First-principles data

Within r²SCAN, tetragonal MoPt₃Al₂ [#123] (in the MoRh₃Al₂ lattice) is found to have a lowest zone-centre optic mode frequency (negative when imaginary) of 75.32 cm⁻¹. cubic Co₇Ga [#225] was studied in PET-OMat-S (machine-learned potential), where its lowest zone-centre optic mode frequency (negative when imaginary) equals 87.21 cm⁻¹. tetragonal AgIr₇ [#123] was studied in SevenNet-0 (machine-learned potential), where its lowest zone-centre optic mode frequency (negative when imaginary) equals 38.07 cm⁻¹. Within r²SCAN, tetragonal ordered GaP₀.₂As₀.₈ [#119] (in the In₅PAs₄ lattice) is found to have a lowest zone-centre optic mode frequency (negative when imaginary) of 55.36 cm⁻¹. Within r2SCAN+D3(BJ), SO2 [P21] is found to have a lowest zone-centre optic mode frequency (negative when imaginary) of 58.43 cm⁻¹. Within MACE-MPA-0 (machine-learned potential), tetragonal TaVFe₄Ga₂ [#139] is found to have a lowest zone-centre optic mode frequency (negative when imaginary) of 96.77 cm⁻¹. rhombohedral Ca₂SbBr [#166] was studied in PBEsol, where its lowest zone-centre optic mode frequency (negative when imaginary) equals 52.81 cm⁻¹. tetragonal B₇N₄P₃ [#119] (pressurized to 1.5 GPa) was studied in r²SCAN, where its lowest zone-centre optic mode frequency (negative when imaginary) equals 194.0 cm⁻¹, its lattice thermal conductivity (κxx + κyy + κzz)/3 at 300 K equals 108.1 W/(m K), its 300 K lattice thermal conductivity (LTC) transverse to the c axis equals 131.0 W/(m K) and its directionally averaged lattice thermal conductivity at 300 K without isotope scattering equals 117.6 W/(m K). Within MACE-MPA-0 (machine-learned potential), Ni5Pb [R32] (on the lattice of Pd5Pb) is found to have a lowest zone-centre optic mode frequency (negative when imaginary) of -72.69 cm⁻¹. tetragonal MgSc₂CAs [#123] (in the MgSc₂CSb lattice) was studied in r²SCAN, where its lowest zone-centre optic mode frequency (negative when imaginary) equals 76.46 cm⁻¹. Within MACE-MPA-0 (machine-learned potential), tetragonal CaLaRu₂Sn₂ [#99] is found to have a lowest zone-centre optic mode frequency (negative when imaginary) of 73.02 cm⁻¹. trigonal RbPbIrH₆ [#156] (in the KPbIrH₆ lattice) was studied in r²SCAN, where its lowest zone-centre optic mode frequency (negative when imaginary) equals 55.92 cm⁻¹, its mean electronic dielectric constant ε∞ equals 5.027, its n∞ (orientational average) equals 2.242 and its birefringence Δn (ne − no) equals -0.478. Within LDA, InGaSe2 [P3m1] (at 2 GPa) is found to have a lowest zone-centre optic mode frequency (negative when imaginary) of 25.36 cm⁻¹. Within HSE12s, tetragonal Hf₂MoAu [#123] is found to have a lowest zone-centre optic mode frequency (negative when imaginary) of 68.69 cm⁻¹. Within r²SCAN, rhombohedral MgZn₄Se₃Te₂ [#160] is found to have a lowest zone-centre optic mode frequency (negative when imaginary) of 29.43 cm⁻¹, a lattice thermal conductivity (κxx + κyy + κzz)/3 at 300 K of 9.472 W/(m K), a 300 K lattice thermal conductivity (LTC) transverse to the c axis of 10.86 W/(m K) and a directionally averaged lattice thermal conductivity at 300 K without isotope scattering of 9.877 W/(m K). monoclinic InAl₆Sb₃As₄ [#12] was studied in r²SCAN, where its lowest zone-centre optic mode frequency (negative when imaginary) equals 38.96 cm⁻¹. Within PBEsol, rhombohedral Ge₃Si₁₁ [#160] ([1-100] axis strained uniaxially by +0.8%) is found to have a lowest zone-centre optic mode frequency (negative when imaginary) of 51.71 cm⁻¹. rhombohedral Pb₄CdSTe₄ [#166] ((0001) biaxial strain, ε∥ = +1.6%, ε⊥ = 0) was studied in PET-OMAD-S (machine-learned potential), where its lowest zone-centre optic mode frequency (negative when imaginary) equals 26.93 cm⁻¹. Within r2SCAN+D3(BJ), monoclinic NO₂ [#14] (pressurized to 4 GPa) is found to have a lowest zone-centre optic mode frequency (negative when imaginary) of 70.85 cm⁻¹. Within CHGNet 0.3.0 (machine-learned potential), tetragonal SrNiSi [#129] (-0.5% isotropic strain within the (001) plane) (remark: doubtful: it relaxed to a cell whose proportions differ from the given one's by over 8%) is found to have a lowest zone-centre optic mode frequency (negative when imaginary) of -62.44 cm⁻¹. Within r²SCAN, monoclinic LaHgHfBi₃ [#11] is found to have a lowest zone-centre optic mode frequency (negative when imaginary) of 25.42 cm⁻¹. orthorhombic Pb₃GeS₄ [#38] was studied in PBEsol, where its lowest zone-centre optic mode frequency (negative when imaginary) equals -93.52 cm⁻¹. ScCu4Cd [F-43m] was studied in HSE06, where its lowest zone-centre optic mode frequency (negative when imaginary) equals 103.0 cm⁻¹. Within PBEsol, tetragonal Ni₂AuGa [#123] (-1.2% isotropic strain within the (001) plane) is found to have a lowest zone-centre optic mode frequency (negative when imaginary) of 99.11 cm⁻¹.